Simulation summary

crystal & space group & system & theory & remark & result \\
\hline
aqueous Si-N scission with OH⁻ as the etching species (Si(CH₂SiH₃)(OH)₂-NHSiH₃ cluster for SiCN) & - & 3 extra explicit H2O, [etchant] = 1 M, associative pathway & ωB97M-V/C-PCM//B3LYP-D4 & this method missed its lab check & Gibbs energy of the reactant complex relative to the separated reactants (25 °C) -9.9 kJ/mol; Gibbs energy of the first transition state relative to the separated reactants (Si-O forms, 25 °C) 45.7 kJ/mol; Gibbs energy of the intermediate relative to the separated reactants (adduct, 25 °C) 24.7 kJ/mol; Gibbs energy of the second transition state relative to the separated reactants (Si-N breaks and H transfer, 25 °C) 61.3 kJ/mol; Gibbs energy of the product complex relative to the separated reactants (25 °C) -38.7 kJ/mol \\
Al(111) with 3.6 I per nm² on its terrace & - & etch step *AlI + *I → AlI2(g) (the Al is an adatom, and takes I from the terrace), 1.10 nm² cell & rev-vdW-DF2//r²SCAN+rVV10 & not checked against measurements; another form of the site takes a further ligand with no barrier; other bonds change too; the open-shell product is less sure; the saddle may be that of another motion & overall barrier (largest rise from any state to a later one, desorption included) 2.46 eV \\
solid Zn(C10H23B2N2)2 (C10H23B2N2 has SMILES CB1[C-](C)B(C)N(C(C)C)N1C(C)C) & - & molecular crystal, space group P-1, 3 formula units per primitive cell, an ordered model of a disordered crystal & rev-vdW-DF2 & - & mean Zn-B bond length 2.425 Å; mean Zn-C bond length 2.017 Å; shortest intermolecular B-H contact 2.74 Å; shortest intermolecular C-H contact 2.66 Å; shortest intermolecular C-B contact 3.40 Å \\
gaseous MoO2S & - & name: dioxosulfidomolybdenum & B2GP-PLYP-D3(BJ)//ωB97X-D3(BJ) & not checked against measurements & adiabatic ionization energy 9.54 eV; vertical electron affinity 2.85 eV; adiabatic electron affinity 3.12 eV; anion vertical detachment energy 3.41 eV \\
SiMeCl3 adsorbed on bare NiAl(110) & - & coverage 1.08 per nm², reacted: split into SiCH3Cl2 (on Ni) and Cl (on Al and Ni), 1 Si-Cl bond opened & rev-vdW-DF2 & the same calculation in r2SCAN+rVV10 missed its lab check; other products may be lower & reactive adsorption energy from the gas (negative if exothermic) -1.31 eV \\
CC(O)CHCO* → CHC(C)O* + CO* on Mo(111) & - & - & rev-vdW-DF2 & not checked against measurements & reaction energy (each species adsorbed separately) -0.12 eV \\
vacuum-separated Hf₀.₅Zr₀.₅O₂ (001) slab containing 2 cation planes and constructed from the tetragonal structure (space group P42/nmc) & - & indexed on a 3.6 × 3.6 × 5.2 Å cell, Hf and Zr in alternate planes, in-plane lattice relaxed, with areas as cut, bare, held to its symmetry & one-shot HSE06 on r²SCAN+rVV10 orbitals and geometries & this method missed its lab check; keeps its phase only while its symmetry is held; the k-mesh can miss a band edge & ionisation energy (from the bulk band edge, mean of both faces) 8.72 eV \\
graphite (0001) substrate & - & one impact of a neutral 30 eV Ar atom, incident along the normal, on a line that passes 0.08 Å from C at the top and 1.36 Å from C at the top, slab at 0 K & r²SCAN molecular dynamics & not checked against measurements; one trajectory, not a mean & kinetic energy of the reflected Ar 7.39 eV; share of its energy that the reflected Ar keeps 24.6 %; exit angle of the reflected Ar (from the normal) 1 degrees; scattering angle of the reflected Ar (from its incident direction) 179 degrees \\
iodine transfer from adsorbed Al(N(CH₃)₂)I to the Al-terminated Al₃Ta(110) surface leaving adsorbed Al(N(CH₃)₂) & - & - & harmonic transition-state theory on rev-vdW-DF2 & this method missed its lab check on barriers & log10 of the forward rate constant in s⁻¹ (200 °C) 5.1; log10 of the forward rate constant in s⁻¹ (300 °C) 6.3; log10 of the forward rate constant in s⁻¹ (400 °C) 7.2; log10 of the backward rate constant in s⁻¹ (300 °C, per site at unit coverages) 12.0 \\
MoF₅ & C2/m & - & rev-vdW-DF2 & has imaginary modes; open d shells are described poorly without a U & shortest F-F distance 2.600 Å; shortest F-Mo distance 1.826 Å \\
Ar–Os pair (neutral atoms, isolated) & - & lowest-energy state found, classical scattering from the repulsive branch, as a function of c.m. collision energy & scalar-relativistic Hartree-Fock & not checked against measurements & momentum-transfer cross section (at 100 eV) 4.31 Å²; momentum-transfer cross section (at 300 eV) 2.65 Å²; momentum-transfer cross section (at 1000 eV) 1.44 Å²; momentum-transfer cross section (at 3000 eV) 0.741 Å² \\
5-layer stack of WSe2 in AbA BaB CbC BcB CbC stacking & - & registry given bottom first, anions in caps & DFT-LDA & not checked against measurements & mean electrostatic potential at layer 2's atoms minus layer 1's (from the bottom) 14.3 mV; mean electrostatic potential at layer 3's atoms minus layer 2's (from the bottom) 62.6 mV; mean electrostatic potential at layer 4's atoms minus layer 3's (from the bottom) 1.2 mV; mean electrostatic potential at layer 5's atoms minus layer 4's (from the bottom) -13.1 mV \\
tetragonal (P42/nmc) phase of ZrO₂ doped with Al on 6.25% of cation sites, with 1.56% of the O sites vacant for charge compensation & - & ε_xx = ε_yy = 0% referred to the polar phase's (111) plane, this phase's own lowest-energy orientation, one SQS realization, Zr₃₀Al₂O₆₃ & DFT-LDA & not checked against measurements & mean optical permittivity 5.44 \\
monoclinic HfO2 & P21/c & interstitial Mo, charge -1, spin 1/2, about C1 symmetry, nucleus: O with 3 Hf at 2.12 to 2.14 Å and 1 Mo at 2.14 Å, 2.14 Å from the atom with the most spin & r²SCAN on HSE06 geometries & - & quadrupole coupling eQVzz/h of ¹⁷O -1.84 MHz; net spin on the atom (in its Voronoi cell) 0.044 electrons \\
zircon-type ZrSiO₄ & - & phosphorus–vacancy defect pair (P_Si–V_Zr), charge -3, C2v symmetry, local vibrational mode: the 2nd highest of 2 & r2SCAN meta-GGA & may lie within the host's longitudinal optical band & share of the mode's kinetic energy (on an O 1.50 Å from the defect's P, the higher in share of 2 such) 0.31; share of the mode's kinetic energy (on an O 1.50 Å from the defect's P, the lower in share of 2 such) 0.31; share of the mode's kinetic energy (on the defect's P) 0.20; angle of the motion from the c axis (for the defect's P) 0 degrees \\
an extra Ru atom in amorphous InGaZnO4 & - & charge +4, mean over cells & HSE06 on r²SCAN geometries & not checked against measurements; a learned potential made the glass; an electronic state is unsure; a lower path may be missing & barrier to migrate 10 Å from its lowest site 4.93 eV \\
amorphous-phase InGaZnO₄ & - & Ga atom (bonded to 4 O; to 5 O without the defect; 2.45 Å from the defect) at interstitial H (charge +1; as a hydroxyl; nearest metals Ga at 2.4 Å, Zn at 2.6 Å, Ga at 2.6 Å, Ga at 3.1 Å and Zn at 3.1 Å) & r2SCAN meta-GGA & not checked against measurements; a learned potential made the glass; without the cell's charged background, about 0.2 eV higher per unit of positive charge; with the core hole its sign may differ & initial-state Ga 1s binding-energy shift (relative to its element's mean in the defect-free film) 0.37 eV; initial-state Ga 1s binding-energy shift (relative to the same atom without the defect) 0.25 eV \\
AlB2-type ZrB₂ & P6/mmm & DFT-r2SCAN optimised crystal structure & r²SCAN + SOC + Boltzmann transport with a constant mean free path & the same calculation in r2SCAN missed its lab check & ordinary weak-field Hall coefficient at 295 K (negative if electron-like) (field along a) -19.3 ×10⁻¹⁰ m³/C; ordinary weak-field Hall coefficient at 295 K (negative if electron-like) (field along c) -12.3 ×10⁻¹⁰ m³/C; ordinary weak-field Hall coefficient at 295 K (negative if electron-like) (averaged over directions) -17.0 ×10⁻¹⁰ m³/C \\
Si(100)-(2×1):H with one H on each dimer atom & - & etch step (*Si)2(*SiH)SiH + H2O(g) + H2O(g) → (*Si)(*SiH)SiH(OH) + *SiH + H2O(g) (H2O breaking the Si-Si back bond, with a second H2O as the proton's relay), periodic surface cell, 1.18 nm² in area & transition-state theory on rev-vdW-DF2//r²SCAN+rVV10 & r2SCAN+rVV10 missed its lab check on barriers & log10 of the rate constant of crossing the barrier in s⁻¹ (from the adsorbed state, 25 °C) -13.4; log10 of the rate constant of crossing the barrier in s⁻¹ (from the adsorbed state, 250 °C) -3.3; log10 of the rate constant of crossing the barrier in s⁻¹ (from the adsorbed state, 600 °C) 1.9 \\
h-BN & P6₃/mmc & carbon atom occupying a boron lattice site, at the measured lattice, charge +1, atom: B with 3 N at 1.42 to 1.49 Å, 2.5 Å from the defect & PBEsol ΔSCF on r²SCAN geometries & such values missed their lab check, which had only other elements & core-level B 1s binding-energy shift (relative to the perfect crystal) 1.35 eV \\
Si-terminated C49-TiSi₂(021) (lattice parameters a < c < b) covered with atomic oxygen & - & slab area 1.36 × 10⁻¹⁴ cm² per cell & rev-vdW-DF2 & not checked against measurements; the surface itself rearranges; may be far too high, as forms that rebuild the surface were set aside & mean formation energy per adsorbate (14.7 per nm², against O2(g)) -3.70 eV; mean formation energy per adsorbate (16.9 per nm², against O2(g)) -3.71 eV \\
chain-C6 adsorbed on Ru(10-15) & - & chain-C6: a chain of bare carbon atoms & RPBE//rev-vdW-DF2 & the same calculation in rev-vdW-DF2 missed its lab check & formation energy (against CH4(g) and H2(g)) 9.87 eV \\
intermediate in the aqueous cleavage of the Si-C bond of Si(OH)3-CH2SiH3 (a cluster model of SiC or SiCO) by water (helped by ethylenediamine) & - & 3 further explicit waters, etchant at 1 mol/L, associative path; at this point: adduct & ωB97M-V/SMD//B3LYP-D4 & - & Si-C Wiberg bond order (bond to the leaving group) 0.71; intrinsic atomic orbital charge on the central Si 1.76 e; intrinsic atomic orbital charge on the leaving C -1.11 e \\
Rh & Fm-3m & rhenium substitutional & PBEsol + defect scattering theory & - & residual resistivity in the dilute limit 1.63 μΩ cm per at.% \\